Simulation summary

PBEsol run on ordered Hf₀.₅Zr₀.₅O₂ (I4₁/a), neutral point defect Hᵢ, 24-atom cell finished: displacement d_max of the most displaced host atom = 0.502 angstrom
PBEsol run on ordered In₀.₂Ga₀.₈As (I-4m2) finished: shear modulus (VRH average) = 38.48 GPa, E_Hill = 96.62 GPa, C11 = 124.1 GPa, C12 = 24.52 GPa, C13 = 48.24 GPa, C33 = 102.6 GPa
r2SCAN run on Cu₂GeSeTe₂ (Cm) finished: lattice parameter along the a axis = 7.091 angstrom, b-axis length = 12.44 angstrom, unit cell dimension c = 6.809 angstrom
MEAM (force field) run on Ni₃CoFe (Cmcm) finished: volume per atom = 11.2 Å^3/atom